First-principles data

formula; symmetry; system; method; remark; result
CdSnTeO6; P312; -; BEEF-vdW; without LO-TO splitting; maximum zone-center phonon frequency (no LO-TO splitting) 633 cm^-1
PdLaSi; I41md, no. 109; uniaxial strain ∥ [110]: +1.5%; OFR2; -; volume per atom 22.0 Å3/atom